Simulation summary

Ba2AlNbO6 in Fm-3m
functional: DFT-HSE06
ion-clamped dielectric constant: 4.33
refractive index: 2.08
birefringence δ: 0.000
reflectance in the transparent region below the gap: 0.123
electronic polarisability: 15.9 Å³ per formula unit

Mg2 O8 Te3 in C2/c, electron carriers
functional: HSE06 with spin–orbit coupling
Seebeck coefficient α for a doping density of 1e+18/cm³ at 600 K: -743 μV/K
Seebeck coefficient α for a doping density of 1e+19/cm³ at 600 K: -545 μV/K
Seebeck coefficient α for a doping density of 1e+20/cm³ at 600 K: -348 μV/K
Seebeck coefficient α for a doping density of 1e+21/cm³ at 600 K: -152 μV/K

M'-yttrium tantalate in P2/c, absolute temperature 600 K
functional: DFT-r2SCAN
3rd-order/2nd-order force ratio in percent for thermal displacements with classical statistics: 20
four-phonon share of heat-carrying phonon scattering in per cent: 9
tunnelling contribution as a percentage of thermal conductivity: 15

GeSb2Te4 in Pbam
functional: r²SCAN+rVV10
one-dimensional r.m.s. amplitude of vibration of germanium atoms at 0 K: 0.051 Å
one-dimensional r.m.s. amplitude of vibration of antimony atoms at 0 K: 0.047 Å
one-dimensional r.m.s. amplitude of vibration of tellurium atoms at 0 K: 0.046 Å

sodium hexanitritorhodate(III) in R-3m, hole-type charge carriers
functional: HSE06 with spin–orbit coupling
Seebeck coefficient α for a doping density of 1e+18/cm³ at 600 K: 786 μV/K
Seebeck coefficient α for a doping density of 1e+19/cm³ at 600 K: 587 μV/K
Seebeck coefficient α for a doping density of 1e+20/cm³ at 600 K: 389 μV/K
Seebeck coefficient α for a doping density of 1e+21/cm³ at 600 K: 188 μV/K

Ge1 La1 O6 Sb1 in P312, absolute temperature 600 K
functional: DFT-r2SCAN
grain-interior phonon thermal conductivity parallel to a at 100 nm grain size: 4.1 W/(m K)
intragrain lattice thermal conductivity along b for a grain size of 100 nm: 4.1 W/(m K)
lattice thermal conductivity κL of an individual 100 nm crystallite along the c axis: 2.9 W/(m K)

copper(II) selenite in P21/c
functional: r²SCAN+rVV10
mean onsite force constant of the copper atoms: 212 N/m
mean onsite force constant of the selenium atoms: 500 N/m
mean onsite force constant of the oxygen atoms: 229 N/m

Ca2 Cd1 O6 Te1 in P21/c, absolute temperature 300 K
functional: DFT-r2SCAN
median mean free path (MFP) of heat-conducting phonons: 18 nm
median group velocity vg of the heat carriers: 3.0 km/s
median τph (heat carriers): 4.9 ps

Cd1 Mg2 S5 Zn2 in I-4m2, absolute temperature 600 K
functional: DFT-r2SCAN
median mean free path (MFP) of heat-conducting phonons: 39 nm
median group velocity vg of the heat carriers: 2.5 km/s
median τph (heat carriers): 16 ps

Ca2 O20 Si8 Th1 in I422
functional: DFT-r2SCAN
one-dimensional r.m.s. amplitude of vibration of calcium atoms at 0 K: 0.050 Å
one-dimensional r.m.s. amplitude of vibration of thorium atoms at 0 K: 0.027 Å
one-dimensional r.m.s. amplitude of vibration of silicon atoms at 0 K: 0.041 Å
one-dimensional r.m.s. amplitude of vibration of oxygen atoms at 0 K: 0.063 Å

Cs2 Ni3 Se4 in Fmmm
functional: r²SCAN and r²SCAN+rVV10
ion-clamped dielectric constant: 7.04
ε_ion: 2.03
refractive index: 2.65
birefringence δ: 0.671
reflectance in the transparent region below the gap: 0.205
electronic polarisability: 37.3 Å³ per formula unit

Ir1 Sn4 in P3121, absolute temperature 300 K
functional: DFT-r2SCAN
remark: metallic, and in good metals electrons carry most of the heat; the lattice part leaves out scattering by electrons, so may be too high
grain-interior phonon thermal conductivity parallel to a at 100 nm grain size: 1.6 W/(m K)
intragrain lattice thermal conductivity along b for a grain size of 100 nm: 1.6 W/(m K)
lattice thermal conductivity κL of an individual 100 nm crystallite along the c axis: 1.9 W/(m K)